With r2SCAN, we obtain for Fe2MnSi [Fm-3m] (+3% biaxial strain in the (001) plane, other dimensions held) (remark: doubtful: the run may have ended in a false, metastable or unconverged electronic or spin state) an electronic DOS in a window of about ±0.2 eV centered on the Fermi energy of 1.009 states/eV per atom, a Fermi velocity averaged over the Fermi surface of 2.540 10⁵ m/s, a spin polarization around the Fermi energy of -26.49 %, a largest atomic spin magnetic moment of 2.314 Bohr magnetons and a mean in-plane normal stress in the tension-positive convention of 3.728 GPa.